First-principles data

formula, space group, system, theory, remark, result
Cu2O(100) with 5.6 bridging OH per nm² (a model of copper's native oxide), -, "reaction Si(nPr)(OMe)3 → Si(nPr)(OMe)2* + OMe* (Si(nPr)(OMe)3 = trimethoxy(propyl)silane), 1.43 nm² cell", optB88-vdW//r²SCAN+rVV10, r2SCAN+rVV10 missed its lab check on barriers; a lower path may exist, activation barrier (from the adsorbed state) 1.21 eV; transition-state energy (relative to the separated reactants) 0.03 eV
bixbyite In2O3, -, "Ge–N complex (Ge_In–N_O), charge +3, spin 1/2, on the In site with 6 O at a mean 2.19 Å, about C1 symmetry, nucleus: In with 5 O at 2.12 to 2.15 Å, 2.88 Å from the atom with the most spin", r²SCAN on HSE06 geometries, -, quadrupole coupling eQVzz/h of ¹¹⁵In 224 MHz; net spin on the atom (in its Voronoi cell) 0.001 electrons
the reaction RuO4* → RuO3* + O* on Ru(0001), -, -, RPBE//rev-vdW-DF2, this method puts whole depositions too far uphill, reaction energy (each species adsorbed separately) -1.35 eV
aqueous GeH(GeH3)(OH)-H + HF2⁻ reaction (Ge–H scission in a cluster model of Ge), -, "associative alternative to the lowest reaction path identified, at 1 M etchant with 3 more explicit waters", LC-ωPBE-D3(BJ)/SMD//B3LYP-D4, "this method missed its lab check; rough, as a constrained structure stands in for a saddle; ωB97M-V's barriers for Ge and SiGe are far above those from measured etch rates", Gibbs energy barrier at 25 °C (largest rise from the reactants or any minimum reached first) 127.0 kJ/mol
polar o-phase (Pca21) Hf0.5Zr0.5O2 (111) film with 5 layers of metal ions and vacuum on both sides, -, "polarization along the c axis, alternating Hf/Zr layers, per 45 Å² surface cell: 1 adsorbed H2O per side, 1 H⁺ moved from the positive to the negative side", PBEsol on r²SCAN+rVV10 geometries, not checked against measurements, "surface energy (mean of both faces, relative to the crystal and free H2O at 0 K) 0.73 J/m²; energy relative to the bulk monoclinic (P21/c) phase and free H2O at 0 K 261.6 meV per cation; energy of the crystal that it was cut from relative to the bulk monoclinic (P21/c) phase 55.2 meV per cation; energy change from the bare film (per cell, taking up H2O, negative if favorable) -3.522 eV"
gas-phase reaction Zr(OMe)3(OtBu) → Zr(OMe)2(OtBu) + OMe, -, -, CCSD(T)//PBE0-D3(BJ), not checked against measurements, bond dissociation enthalpy at 298 K 472.6 kJ/mol
alpha-Al2O3, "R-3c, No. 167", "In substituting for Al (In_Al), charge -1, spin 1/2, about C3 symmetry, nucleus: O with 4 Al at 1.86 to 1.99 Å, 3.12 Å from the atom with the most spin, mean of 3 alike", HSE06, this charge is never the stable one, principal ¹⁷O hyperfine value (smallest in size) -26.5 MHz; principal ¹⁷O hyperfine value (middle in size) -26.6 MHz; principal ¹⁷O hyperfine value (largest in size) -32.2 MHz; core-polarization part of the isotropic ¹⁷O hyperfine coupling 0.80 MHz
Ni(PF3)4(g) + SiH2Cl2(g) → NiSi(s) + 4 PF3(g) + 2 HCl(g), -, -, rev-vdW-DF2, "this method missed its lab check, putting depositions too far uphill", electronic reaction energy 2.29 eV; reaction free energy with each gas at 1 bar (200 °C) -0.80 eV; reaction free energy with each gas at 1 bar (300 °C) -1.38 eV; reaction free energy with each gas at 1 bar (400 °C) -1.95 eV
[GaF4(H2O)2]- in aqueous media, -, S = 0 state in an octahedral environment, ωB97M-V/SMD//B3LYP-D4 with no outer waters, -, intrinsic atomic orbital charge on Ga 1.40 e; mean intrinsic atomic orbital charge per F ligand -0.69 e; mean intrinsic atomic orbital charge per water ligand 0.17 e; intrinsic atomic orbital charge on the most positive H 0.432 e
V_O + N near the interface of a-Al2O3 on a-InGa3Zn2O8, -, "d_int = 4.9 Å (in a-InGa3Zn2O8, from interface #1)", r2SCAN, one site in one model; a lower structure may be missing; includes a wider rearrangement of the stack; not checked against measurements, binding energy (positive if bound) relative to a free N atom (charge +2 before and after) 2.55 eV; binding energy (positive if bound) relative to a free N atom (Fermi level at mid-gap of amorphous InGa3Zn2O8) 2.55 eV
otherwise H-passivated Si(001)-2×1 surface, -, "reaction H* + Br* → HBr(g) (recombinative desorption) at neighbouring atoms of two dimers in one row (Si-H and Ge-Br), surface supercell of 2.36 nm²", HSE06-D3(BJ)//r²SCAN+rVV10, not checked against measurements, reaction energy (to the separated products) 2.93 eV
neutral He atom interacting with a neutral S atom in vacuum, -, "state: lowest found, energy reference: free atoms", scalar-relativistic PBE0, not checked against measurements, interaction energy (0.05 Å apart) 6613.7 eV; interaction energy (0.07 Å apart) 4238.7 eV; interaction energy (0.1 Å apart) 2536.3 eV; interaction energy (0.125 Å apart) 1787.6 eV; interaction energy (0.15 Å apart) 1321.0 eV; interaction energy (0.2 Å apart) 800.3 eV